Simulation summary

We ran LDA on ZnHfO3 [Cm] and found that its computed smallest direct gap is 3.119 eV.
When an isolated sheet of WZrS4 (on the lattice of WMoS4) is calculated with PBEsol, the mean distance to the nearest neighbour is 2.423 Å, the height between the outermost atoms is 3.265 Å and the mean distance from the Zr site to its 8 nearest neighbours is 2.656 Å.
When Ti2NbMoC4 [R3m] is calculated with PBE, the volume is 10.5 Å³ per atom.
When ScInO3 [R32] (+1% biaxial strain in the (0001) plane) is calculated with r2SCAN, the electron effective mass is 0.37 electron masses.
We ran PBEsol on CeAg2Ga2 [I4/mmm] (on the lattice of CeIr2Ga2) and found that its largest spin moment on one atom is 0.341 μB.
Experimentally, CoI2 (P-3m1) has a density of 5.68 g/cm³ (288 to 298 K). When CoI2 [P4/mmm] is calculated with PBE+D3(BJ) (remark: not the ground state; doubtful), the density is 4.829 g/cm³ and the lattice constant c is 4.036 Å.
When RbAuSe [Cmcm] is calculated with r2SCAN, the computed band gap is 2.15 eV.
We ran vdW-DF-cx on MoRu [P-6m2] and found that its formation energy is 0.06 eV per atom.